SrPdCuZn (R3m) by HSE -> calculated energy gap 0.00 eV
C40 CrSi2, +1.5% biaxial strain in the (0001) plane by LC-ωPBE -> calculated smallest direct gap 6.100 eV [lab value: unstrained CrSi2 (P6222): smallest direct gap 0.67 eV (optical absorption)]
GaAl2Bi3 (P3m1), on the lattice of GaAl2Sb3 by HSE -> calculated smallest direct gap 0.217 eV
Y4SnBiS2 (#10) by r²SCAN -> ΔEf -1.59 eV/atom
MgZrTe2 (P63/mmc) by HSE -> cell parameter a 4.039 Å, lattice parameter c 14.11 Å, mass density 6.179 g/cm3, average distance from each atom to its closest neighbor 2.915 Å, d_min(Zr–first shell) 2.941 Å, largest Zr–ligand distance in the first coordination shell 2.941 Å
UAuC2 (#129) by GGA-PBEsol -> mass density 13.44 g/cm3, average distance from each atom to its closest neighbor 1.864 Å, cell parameter a 3.591 Å, lattice parameter c 8.795 Å, avg. NN distance at the Au site (4 neighbors) 2.539 Å
K2PtC6N6 (#162) by GGA-PBEsol -> θD from elastic constants 191.6 K
C8H8Br4 (#14), +0.75% biaxial strain in the (001) plane by HSE06+D3 -> largest H–ligand distance in the first coordination shell 1.097 Å, lattice strain perpendicular to the (001) planes -0.376 %